Calculated properties

LaAgO2 [P63/mmc], (11-20) surface plane, 5.8 Å film by r2SCAN => conduction band minimum below the vacuum level 1.60 eV
MgSn2Ge3O6, sheet by PBE (remark: doubtful) => conduction band minimum below the vacuum level 2.69 eV
In4Al3GaSe4Te4, sheet by PW91 (remark: doubtful) => conduction band minimum below the vacuum level 4.64 eV
Ga2NAs [P3m1], (11-20) surface plane, 5.4 Å film by r2SCAN => conduction band minimum below the vacuum level 4.45 eV
2H-gallium antimonide, (10-10) surface plane, 14.9 Å film by PBE+D3(BJ) => conduction band minimum below the vacuum level 3.97 eV; vs expt.: GaSb (zincblende, F-43m): electron affinity 4.03 eV (300 K)
theta-alumina, (110) surface plane, 5.7 Å film by PBE => conduction band minimum below the vacuum level 3.29 eV; vs expt.: Al2O3 (phase not stated): electron affinity 1.35 eV
scheelite zirconium germanate, (001) surface plane, 7.9 Å film by PBEsol => conduction band minimum below the vacuum level 3.62 eV
GaTe (gallium telluride), S substitutional on Te (S_Te) in a sheet, 1 in 18 by PBEsol => conduction band minimum below the vacuum level 3.84 eV
2H-aluminum nitride, (11-20) surface plane, 7.8 Å film by r2SCAN+D4 => conduction band minimum below the vacuum level 2.51 eV; vs expt.: AlN (wurtzite, P63mc): electron affinity 1.9 eV (298 K)
Sn2Si3C2Ge3 [R3m], (11-20) surface plane, 3.7 Å film by r2SCAN => conduction band minimum below the vacuum level 4.40 eV
β-vanadium pentoxide, ultrathin sheet, 2 layers by r2SCAN+rVV10 => conduction band minimum below the vacuum level 7.41 eV; vs expt.: V2O5 (Pmmn): electron affinity 6.46 eV
WMoS2Se2 [Cm], ultrathin sheet, 1 layer by HSE06@PBE => conduction band minimum below the vacuum level 3.36 eV
Ge3Si [C2/m], (100) surface plane, 13.0 Å film, hydrogen-capped by vdW-DF => conduction band minimum below the vacuum level 3.77 eV
Bi2NbVO8 [I-4m2], (100) surface plane, 11.1 Å film by r2SCAN => conduction band minimum below the vacuum level 4.63 eV
Si3C [R3m], (11-20) surface, 3.4 Å film by PBEsol => conduction band minimum below the vacuum level 4.18 eV
zinc blende aluminum phosphide [F-43m], (110) surface plane, 7.8 Å film by HSE06@PBE => conduction band minimum below the vacuum level 4.07 eV